Computed values

amorphous HfO2 surface with an OH density of 6.7 nm⁻², reaction O-H* + Mo(cht)(CO)3 → O-Mo(CO)3(cht·H)* (Mo(cht)(CO)3 = tricarbonyl(cycloheptatriene)molybdenum), 1.19 nm² surface unit cell; rev-vdW-DF2//r2SCAN+rVV10 (remark: not checked against measurements; one patch of a glass that a learned potential made); ΔE_r for forming the adsorbed products from the non-interacting reactants, with the surface annealed -0.37 eV
TiN (100), bare, reaction [C2H5S]* + Ru(tmm)(CO)3 → [C2H5S]Ru(tmm)(CO)2* + CO (Ru(tmm)(CO)3 = tricarbonyl(trimethylenemethane)ruthenium) at a full inhibitor layer of diethyl disulfide (bound by Et2S2 → 2 C2H5S*; 2.8 per nm²), less one molecule per cell,, 1.78 nm² surface unit cell; optB88-vdW//r2SCAN+rVV10 (remark: not checked against measurements; other bonds change too); reaction energy before product desorption, relative to the separated reactants 0.01 eV; overall reaction energy, separated reactants to separated products 0.03 eV
amorphous SiO2 with 4.1 OH per nm², reaction O-H* + AlH3(NMe3) → O-AlH2(NMe3)* + H2 (AlH3(NMe3) = trihydrido(trimethylamine)aluminium), 1.45 nm² cell; rev-vdW-DF2//r2SCAN+rVV10 (remark: not checked against measurements; one patch of a glass that a learned potential made; the slab has a lower form); reaction energy before product desorption, relative to the separated reactants -2.30 eV; overall reaction energy, separated reactants to separated products -2.23 eV; gaseous product desorption energy 0.07 eV